At the r²SCAN+rVV10 level, the reaction SiH2I2(g) → SiH2I* + I* (dissociative adsorption) at the two atoms of one dimer (bare Si and bare Si) on otherwise Cl-passivated Si(001)-2×1 surface (surface cell area 2.36 nm²) (remark: this method missed its lab check on barriers) shows an activation energy from the adsorbed state of 0.06 eV, an energy of the transition state above the separated reactants of -0.88 eV and an energy barrier of the reverse step of 1.62 eV.

According to HSE06-D3(BJ)//r²SCAN+rVV10 with a ωB97M-V cluster correction, the etch step (*O)3SiCl + HF(g) → (*O)3SiF + HCl(g) (HF replacing Cl) on (101) surface of α-cristobalite SiO2 with a single-silanol density of 4.9 nm⁻² (1.63 nm² supercell) (remark: r2SCAN+rVV10 missed its lab check on barriers; a higher saddle may lie on the way) has an activation energy from the adsorbed state of 1.93 eV, a ΔETS vs. isolated reactants of 1.25 eV and a reverse barrier from the adsorbed products of 2.06 eV.